DFT results

| compound | symmetry | method | mean atomic volume [Å³ per atom] |
|---|---|---|---|
| MgHfO3 | I4/mcm | DFT-PBEsol | 12.0 |